formula  system  theory  remark  Hf 4f7/2 core-level shift with respect to the substrate line [eV]  initial-state contribution to the substrate-referenced hafnium 4f7/2 binding-energy shift [eV]  final-state term of ΔEB(Hf 4f7/2) relative to the substrate peak [eV]
hydroxylated (-111) face of monoclinic-phase HfO2 bearing 2.3 terminal and 2.3 bridging OH groups per square nanometer  surface Hf atom (bonded to 7 O; 2.2 Å below the surface's top heavy atom; one of 3 alike)  r²SCAN ΔSCF on r²SCAN+rVV10 geometries  its lab check passed, but had no case like this; less sure for a transition metal in a compound  0.27  0.16  0.11